Simulation summary

Formula  Space group  System  Functional  Remark  Highest zone-center phonon frequency [cm-1]
CdSiBi2  I-42d, No. 122  -1% uniaxial strain along [100]  r²SCAN  without LO-TO splitting  299
InAl2P2As  I-4m2, No. 119  -  PET-OMat-S (machine-learned potential)  without LO-TO splitting  412
V4ReMo3  Fmmm, No. 69  -  HISS  without LO-TO splitting  357
BaMg2Cu2  I4/mmm, No. 139  +0.75% uniaxial strain along [001]  r²SCAN  without LO-TO splitting  246
Ag5Sn  P-62m  +1% biaxial strain in the (0001) plane  HSE  without LO-TO splitting  152
CdPtSn2O6  Cmmm  +1.5% uniaxial strain along [001], other dimensions held  MACE-MPA-0 (machine-learned potential)  without LO-TO splitting  618
Sn2Ge7Si3  P3m1, No. 156  -  GFN1-xTB (tight binding)  without LO-TO splitting  426
BaMgAg2  R-3m, No. 166  -  MACE-MPA-0 (machine-learned potential)  without LO-TO splitting  207
TaTi2  Cmmm, No. 65  -  GGA-PBEsol  without LO-TO splitting  224
La3O4I  P4/mmm, No. 123  -  r²SCAN  without LO-TO splitting  513
Sr4TeSe3  R-3m, No. 166  -  GGA-PBEsol  without LO-TO splitting  184
HgPb3STe3  R3m, No. 160  -  GGA-PBEsol  without LO-TO splitting  185